Simulation summary

r2SCAN run on LaTaN2O(010) (space group No. 11), 7.8-Å-thick slab finished: calculated band gap = 2.78 eV; vs expt.: bulk LaTaN2O (phase not stated): optical gap = 2.0 eV (powder, diffuse reflectance onset)
PBEsol run on RhPt2Zn3(110) (space group No. 123), 10.7-Å-thick slab (remark: doubtful) finished: density of states within about 0.2 eV of the Fermi energy = 0.404 states/eV per atom
PET-OMat-S (machine-learned potential) run on CdZn2SeTe2 (space group I-4m2) finished: B_0 = 43 GPa
MS-PBEl run on V6PtGa (space group No. 200), neutral vanadium-site vacancy, 32-atom simulation cell, with respect to the elemental phases (remark: doubtful: it includes the strain energy of another functional's geometry) finished: E_f = 2.58 eV
MACE-MPA-0 (machine-learned potential) run on In6AsSb5(010) (space group No. 38), 8.9-Å-thick slab finished: surface energy = 0.27 J/m^2
HSE06 run on monoclinic HfO2(110), 10.8-Å-thick slab finished: average nearest-neighbour interatomic distance = 2.032 angstrom, slab thickness d between the centres of the outermost atoms = 9.300 angstrom, shortest interatomic distance = 1.924 angstrom
HSE12 run on NbNiB2 (space group No. 62) finished: density of states within about 0.4 eV of the Fermi energy = 0.233 states/eV per atom
HSE06 run on La2Au(001) (space group No. 62), 18.8-Å-thick slab finished: calculated band gap = 0.00 eV
r2SCAN run on Ca2Pd3Ga (space group No. 166), neutral Pd-site vacancy, 24-atom simulation cell, with respect to the elemental phases finished: E_f = 2.06 eV
PBEsol run on face-centered cubic Ag, substitutional In dopant, 1 of 27 replaced (remark: doubtful) finished: density of states within about 0.4 eV of the Fermi energy = 0.309 states/eV per atom
r2SCAN run on SnGeSi(010) (space group No. 74), 6.3 Å thick hydrogen-passivated film finished: z_max − z_min of the non-H nuclei in the slab = 4.134 angstrom, d_min (non-H atoms only) = 2.436 angstrom
PBEsol run on FeF2(010) (space group No. 60), 11.5-Å-thick slab (remark: not the ground state) finished: calculated band gap = 0.00 eV